Calculated properties

Within r2SCAN+rVV10 with HSE06 band edges, a P63mc PbI2 (0001) [4H polytype]/I-42d CuBSe2 (103) stack is found to have a valence offset (film less substrate) of -1.37 eV and a conduction offset (film less substrate) of -1.52 eV.

Within r2SCAN+rVV10 with HSE06 band edges, a Fm-3m SrF2 (110)/P42/mnm CoF2 (100) stack is found to have a valence offset (film less substrate) of -2.18 eV and a conduction offset (film less substrate) of 1.92 eV.

P-3m1 MgBr2(0001) on R-3 ScCl3(0001) was studied in r2SCAN+rVV10 with HSE06 band edges, where its valence offset (film less substrate) equals 1.19 eV and its conduction offset (film less substrate) equals 1.50 eV.

a Fm-3m Na2Se (111)/R-3m Ba3As2O8 (0001) stack was studied in r2SCAN+rVV10 with HSE06 band edges, where its valence offset (film less substrate) equals 2.83 eV and its conduction offset (film less substrate) equals -0.492 eV.

a Fm-3m LiF (100)/Ibam SiS2 (010) stack was studied in r2SCAN+rVV10 with HSE06 band edges, where its valence offset (film less substrate) equals -2.25 eV and its conduction offset (film less substrate) equals 5.72 eV.

Within r2SCAN+rVV10 with HSE06 band edges, Fm-3m NaCl(110) on C2/c Bi2Se3O10(110) is found to have a valence offset (film less substrate) of 0.0303 eV and a conduction offset (film less substrate) of 2.02 eV.

a P42/mnm MgF2 (100)/Fd-3m Ge (100) stack was studied in r2SCAN+rVV10 with HSE06 band edges, where its valence offset (film less substrate) equals -6.69 eV and its conduction offset (film less substrate) equals 2.27 eV.

Within r2SCAN+rVV10 with HSE06 band edges, a Pnma GdScO3 (110)/Cmc21 Si2N2O (100) stack (remark: 4f levels left out) is found to have a valence offset (film less substrate) of 0.0834 eV and a conduction offset (film less substrate) of -0.285 eV.

a Pbcn AlTaO4 (010)/P42/mnm SnO2 (110) stack was studied in r2SCAN+rVV10 with HSE06 band edges, where its valence offset (film less substrate) equals 1.87 eV and its conduction offset (film less substrate) equals 4.00 eV.

a Fm-3m LiCl (100)/P63mc AlN (10-10) stack was studied in r2SCAN+rVV10 with HSE06 band edges, where its valence offset (film less substrate) equals -1.85 eV and its conduction offset (film less substrate) equals 0.399 eV.

a Fm-3m RbCl (100)/Fm-3m PbTe (100) stack, coincidence cell 2 was studied in r2SCAN+rVV10 with HSE06 band edges, where its valence offset (film less substrate) equals -2.72 eV and its conduction offset (film less substrate) equals 3.18 eV.

Within r2SCAN+rVV10 with HSE06 band edges, a P63mc BeO (10-10)/R-3m Cs2O (10-14) stack, coincidence cell 3 is found to have a valence offset (film less substrate) of -1.92 eV and a conduction offset (film less substrate) of 5.41 eV.

a R-3m Bi2Te2S (0001)/P42/nmc HfO2 (101) stack was studied in r2SCAN+rVV10 with HSE06 band edges, where its valence offset (film less substrate) equals 2.87 eV and its conduction offset (film less substrate) equals -3.20 eV.

a F-43m CdSe (100)/P42/nmc HgI2 (001) stack was studied in r2SCAN+rVV10 with HSE06 band edges, where its valence offset (film less substrate) equals 0.991 eV and its conduction offset (film less substrate) equals 0.612 eV.

Within r2SCAN+rVV10 with HSE06 band edges, a Fm-3m CaS (100)/P-3m1 CaCd2Sb2 (0001) stack is found to have a valence offset (film less substrate) of -2.31 eV and a conduction offset (film less substrate) of 0.504 eV.

a Fm-3m NaBr (110)/Fm-3m Li2Se (110) stack was studied in r2SCAN+rVV10 with HSE06 band edges, where its valence offset (film less substrate) equals -1.94 eV and its conduction offset (film less substrate) equals -0.282 eV.